At the r2SCAN+rVV10 level, Ru(0001) under 1.5% of biaxial tension shows a WF of 5.1 eV.